First-principles data

We ran r2SCAN+rVV10 on rutile-structured TiO2 with 2 aluminum substituted for titanium and 1 missing oxygen atom per 8 formula units (lowest arrangement found, (110) film strained 50% of the way to the lattice of SnO2, space group P1) (remark: not checked against measurements) and found that its ECoN(Ti) is 5, its maximum Ti displacement from the ideal position is 0.42 Å and its maximum O displacement from the ideal position is 0.30 Å.
We ran r2SCAN+rVV10 on rutile TiO2 with 2 Al for Ti and 1 O vacancy in 8 formula units (lowest arrangement found, (101) film clamped to the lattice of MoO2, space group P1) (remark: not checked against measurements) and found that its ECoN(Ti) is 4.9, its maximum Ti displacement from the ideal position is 0.49 Å and its maximum O displacement from the ideal position is 0.29 Å.